1. Hf3Ti3Ge2Si in P-62m: r²SCAN theoretical band gap including spin-orbit coupling 0.00 eV
2. La6Ge2Te3S in C2/m: HSE theoretical band gap including spin-orbit coupling 0.00 eV
3. LaIrAs2 in R-3m: HSE theoretical band gap including spin-orbit coupling 0.00 eV
4. Bi2O2(BO3) in Cmc21: HSE theoretical band gap including spin-orbit coupling 0.00 eV
5. RbHf2Se4 in C2/m: r2SCAN+rVV10 theoretical band gap including spin-orbit coupling 0.00 eV
6. CrAu5 in Amm2: r²SCAN theoretical band gap including spin-orbit coupling 0.00 eV
7. LaYRu2Sn2 in Cm: r²SCAN theoretical band gap including spin-orbit coupling 0.00 eV
8. La2Pd4AuAs3 in P-4m2: r²SCAN theoretical band gap including spin-orbit coupling 0.00 eV